When orthorhombic Cu3Er2RbSe5 in Cmcm, no. 63 is calculated with r2SCAN meta-GGA (remark: 4f levels left out), the calculated direct gap E_g^dir is 1.57 eV.
When monoclinic Y4SiBiSe2 in P2/m, no. 10 is calculated with r2SCAN+rVV10, the bismuth 6p band centre (filled states only, Fermi level at zero) is -2.70 eV, the occupation n_4p per Se atom is 4.7 and the selenium 4p band centre (filled states only, Fermi level at zero) is -4.67 eV.
We ran r2SCAN meta-GGA on Ho3Pd4Ge4 in Immm and found that its elastic stiffness constant C11 is 200 GPa, its elastic stiffness constant C12 is 90.1 GPa, its elastic stiffness constant C13 is 80.0 GPa, its elastic stiffness constant C22 is 218 GPa, its elastic stiffness constant C23 is 74.8 GPa and its elastic stiffness constant C33 is 219 GPa.
When orthorhombic Ag4Ca3Si4 in Immm, no. 71 is calculated with r2SCAN meta-GGA, the (ρλ)_max (worst transport axis) is 18.6 ×10⁻¹⁶ Ω m².